DFT results

1. gas-phase dissociative electron attachment e⁻ + SnMe2(OMe)2 → SnMe2(OMe) + OCH3⁻: ωB97M-V//ωB97X-D3(BJ) (remark: not checked against measurements) 0 K thermochemical limit for the reaction 1.96 eV
2. bare W(110), tetrakis(ethylmethylamido)hafnium adsorbed on a full inhibitor layer of bis(dimethylamino)dimethylsilane (bound by SiMe2(NMe2)2 → SiC4H12N* + C2H6N*; 1.3 per nm²), 1.48 nm² cell: optB88-vdW//r2SCAN+rVV10 (remark: not checked against measurements) molecular adsorption energy, E(surface + molecule) − E(surface) − E(molecule) -1.07 eV